First-principles data

[DFT (PBEsol)] Zr6Ti12O (R-3m), neutral H interstitial, 38-atom cell, from the pure elements: E_form = -0.59 eV
[HSE06 hybrid DFT] (1 0 0) Co2SrN2 surface (I4/mcm), film thickness 6.0 Å (remark: doubtful: it includes the strain energy of another functional's geometry): surface energy σ = 1.50 J m-2
[DFT (PBEsol)] MoTi2CrN4 (P3m1): Hill shear modulus = 207.2 GPa, Hill Young's modulus EH = 512.9 GPa, elastic stiffness c11 = 546.7 GPa, elastic stiffness c12 = 178.4 GPa, elastic stiffness c13 = 191.1 GPa, elastic stiffness c33 = 755.8 GPa
[r2SCAN meta-GGA] Zn8Hf3Sc (P3m1), neutral C interstitial, supercell size: 36 atoms, reference: pure elements: E_form = 0.94 eV
[PET-OMat-S (machine-learned potential)] Zr2Hf4CN5 (C2/m): Hill shear modulus = 145.0 GPa, Hill Young's modulus EH = 363.1 GPa, isotropic Poisson ratio (VRH) = 0.252, longitudinal acoustic velocity (polycrystalline average) = 6.221 km s⁻¹, polycrystalline transverse sound velocity = 3.582 km s⁻¹, θD from the mean sound velocity = 517.6 K
[r2SCAN+SOC] AuCuCs2Cl6 (I4/mmm): directional harmonic mean hole mass ⟨1/mh*⟩⁻¹ = 0.360 m_e
[DFT (PBEsol)] (0 0 1) MgH2OCl2 surface (Pnma), film thickness 16.9 Å: ionization energy = 5.83 eV
[HSE06 hybrid DFT] V4SiSb2 (C2/c), Ge dopant on a Si site, site fraction 1/4: near-Fermi-level density of states (DOS, window half-width ≈ 0.4 eV) = 0.561 states/eV per atom